Computed values

formula	system	functional	remark	result
saddle point for N migration into the Mo(100) surface	1.3 × 10¹⁴ N atoms/cm², between the preferred adsorption site and the preferred site up to 2.15 Å below the surface	rev-vdW-DF2	-	vibrational frequency of N in the fixed host (lower of two modes across the path) 602 cm⁻¹; vibrational frequency of N in the fixed host (higher of two modes across the path) 644 cm⁻¹
added nitrogen atom in amorphous W4N	in one cell, at the highest saddle of the easiest endless path, with nearby atoms W 1.97, W 1.98, W 2.11, W 2.12 Å away	r²SCAN	a learned potential made the glass; no mode is imaginary here, as the unstable one also moves the host	vibrational frequency of N in the fixed host (lowest of three modes) 162 cm⁻¹; vibrational frequency of N in the fixed host (middle of three modes) 390 cm⁻¹; vibrational frequency of N in the fixed host (highest of three modes) 693 cm⁻¹
subsurface nitrogen occupying an interstitial position in Si-terminated NbSi2(10-12)	1.0 N atoms/nm², lowest-energy site 2.15–4.3 Å below the surface	rev-vdW-DF2	-	vibrational frequency of N in the fixed host (lowest of three modes) 380 cm⁻¹; vibrational frequency of N in the fixed host (middle of three modes) 647 cm⁻¹; vibrational frequency of N in the fixed host (highest of three modes) 755 cm⁻¹
TS for N hopping inward at the stepped Rh(211) face	5.6 at./nm² of adsorbed N (4 per simulation cell), path linking the weakest-bound atom's most stable surface and subsurface (to 2.15 Å depth) sites, others as surface spectators	rev-vdW-DF2	-	vibrational frequency of N in the fixed host (lower of two modes across the path) 656 cm⁻¹; vibrational frequency of N in the fixed host (higher of two modes across the path) 765 cm⁻¹
transition state for diffusion of N into the Al-terminated θ-CuAl2(001) surface	the weakest-bound atom of a 5.5 N atoms/nm² adlayer (4 per cell), others kept on the surface, between its most stable site within 2.15 Å below the surface and that 2.15–5 Å deep	rev-vdW-DF2	-	vibrational frequency of N in the fixed host (lower of two modes across the path) 492 cm⁻¹; vibrational frequency of N in the fixed host (higher of two modes across the path) 700 cm⁻¹
W(100) with subsurface interstitial N	N in its lowest-energy position at depths up to 2.15 Å, 1.2 atoms nm⁻²	rev-vdW-DF2	-	vibrational frequency of N in the fixed host (lowest of three modes) 403 cm⁻¹; vibrational frequency of N in the fixed host (middle of three modes) 412 cm⁻¹; vibrational frequency of N in the fixed host (highest of three modes) 783 cm⁻¹